formula & system & theory & calculated energy gap of the unreacted thin slab including surface states [eV] & energy of the slab's highest occupied state with respect to vacuum prior to reaction [eV] & energy of the slab's lowest unoccupied state relative to the vacuum level before reaction [eV] & calculated energy gap of the thin slab including surface states at the reaction's saddle point [eV] & calculated thin-slab E$_{g}$ including surface states after reaction and desorption of any gaseous byproduct [eV] & position of the slab's highest filled level on the vacuum scale following the reaction and release of any volatile product [eV] \\
\hline
α-cristobalite SiO2(101) with 4.9 single silanols per nm² & reaction O-H* + Pd(acac)2 → O-Pd(acac)* + Hacac (first ligand exchange), 1.63 nm² cell & HSE06-D3(BJ)//r2SCAN+rVV10 & 7.75 & -9.20 & -1.44 & 3.34 & 3.01 & -6.54 \\